Computed values

HCl-mediated In–N bond scission in the InN model cluster In(OH)₂(H₂O)-NHIn(OH)₂(H₂O) in water, with 3 extra waters treated explicitly, 1 mol L⁻¹ preassembled etchant, metal first coordinates the incoming group by ωB97M-V/C-PCM//B3LYP-D4 (remark: this method missed its lab check; includes the metal's uptake of water; the metal may hold too few waters; forms with a further bridge, which can be much lower, were left out) → Gibbs energy of the reactant complex relative to the separated reactants (25 °C) -104.3 kJ/mol, Gibbs energy of the intermediate relative to the separated reactants (with the bond whole and a new group other than water on the metal, 25 °C) -122.8 kJ/mol, Gibbs energy of the second transition state relative to the separated reactants (In-N breaks, 25 °C) -60.8 kJ/mol, Gibbs energy of the product complex relative to the separated reactants (25 °C) -106.1 kJ/mol
amorphous InGaO_x (In/Ga = 3/1), O atom (bonded to 2 In and 2 Ga; 2.79 Å from the defect) at an O vacancy holding one H (charge -1; as H on metal; the missing O was bonded to 3 In and 1 Ga; nearest metals Ga at 1.3 Å, In at 1.7 Å, In at 2.6 Å, In at 2.6 Å and In at 3.7 Å) by r²SCAN (remark: not checked against measurements; a learned potential made the glass; metals trap two of the electrons, and in HSE06 such forms are almost never as stable as charge +1; without the cell's charged background, about 0.2 eV higher per unit of positive charge; with the core hole its sign may differ) → initial-state O 1s binding-energy shift (relative to its element's mean in the defect-free film) 0.54 eV, initial-state O 1s binding-energy shift (relative to the same atom without the defect) -0.19 eV
the aqueous cleavage of the Si-N bond of Si(NH2)3-NHSiH3 (a cluster model of silicon nitride) by HF2⁻ with NH4⁺, 3 further explicit waters, etchant at 1 mol/L, its parts already together, associative path by PBE0-D3(BJ)/SMD//B3LYP-D4 (remark: this method missed its lab check; in ωB97M-V/SMD it lies below a neighboring minimum, so is no barrier from that side) → Gibbs energy of the second transition state relative to the separated reactants (H transfer, 25 °C) -15.2 kJ/mol, Gibbs energy of the fourth transition state relative to the separated reactants (Si-N breaks, 25 °C) 2.4 kJ/mol
clean (110) surface of molybdenum, inhibitor layer of acetylacetone (enol) (bound by Hacac → C5H7O2* + ½ H2), surface cell area 1.54 nm², 0.7 molecules nm⁻² by r2SCAN+rVV10 (remark: this form may be reached only by further steps) → mean length of the C-Mo bonds to the surface 2.43 Å, mean length of the O-Mo bonds to the surface 2.12 Å, mean Bader charge of a molecule's largest adsorbed fragment -1.95 e, change in the cell's dipole moment from the uninhibited surface (positive if its positive end points outward) 0.39 e Å
amorphous In-Ga-Zn oxide (In:Ga:Zn = 1:3:2), O atom (bonded to 1 In and 2 Ga; 3.99 Å from the defect) at an O vacancy holding one H (charge +1; as H on metal; the missing O was bonded to 2 In, 1 Ga and 1 Zn; nearest metals In at 2.1 Å, In at 2.2 Å, Ga at 2.2 Å, Zn at 2.6 Å and Zn at 3.6 Å) by LAK on r2SCAN geometries (remark: such values missed their lab check; a learned potential made the glass) → quadrupole coupling C_Q of ¹⁷O 4.19 MHz
a stack of α-In2Se3-type In2S3 (fourfold side up), α-In2Se3-type In2S3 (fourfold side down) and α-In2Se3-type In2S3 (fourfold side down) (bottom to top) in AcBbA BcCaB CaAbC stacking, sites lettered from the bottom, anions in capitals by HSE06 on r2SCAN+rVV10 geometries (remark: not checked against measurements) → calculated band gap 0.16 eV
SiMe2(NMe2)2 adsorbed on bare RuAl(110), coverage 1.00 per nm², intact by r2SCAN+rVV10 (remark: this method missed its lab check) → adsorption energy (negative if bound) -1.58 eV
Ru₆₅O₃₅ in the amorphous state, generated by melt quenching by PBEsol (remark: not fully relaxed; a learned potential made the glass) → typical distance from O to the nearest O 2.53 Å, typical distance from O to the nearest Ru 1.96 Å, typical distance from Ru to the nearest Ru 2.52 Å